We ran MS2 on TaSiC2 (P3m1) (under +4.5% of biaxial strain in the (0001) plane (on the ordered crystal's own axes)) and found that its density of electronic states g(E) within roughly 0.4 eV on either side of the Fermi level is 0.403 states/eV per atom.
We ran PET-MAD-S 1.6 (machine-learned potential) on RuNi2Si6 (Immm) and found that its volume is 13.6 Å³/atom.
We ran PBE0@PBE on the GaAs(0001) surface (R-3m) (6.7 Å film) and found that its calculated minimum vertical band gap is 2.716 eV. Experimentally, bulk GaAs (zincblende, F-43m) has a band gap of 1.42 eV (298 K).
When the VWSi4(010) surface (Cmmm) (11.7 Å film) is calculated with PBEsol, the electron work function is 4.37 eV.
When Ca substituting for Lu in LuYO3 (P3m1) (1 in 6) is calculated with PBEsol, the calculated max. energy gap near EF is 4.403 eV and the calculated highest occupied to lowest unoccupied eigenvalue gap is 0.000 eV.
We ran PBE on ordered Ba0.25Ca0.75TiO3 (Im-3m) and found that its effective mass of electrons is 0.57 m_e.
When AlIn3Ga4O12 (P-3m1) is calculated with PBE, the effective mass of electrons is 0.21 m_e.
When the TlBiSe2(11-20) surface (R-3m) (4.3 Å film) is calculated with PBE, the calculated minimum vertical band gap is 1.688 eV.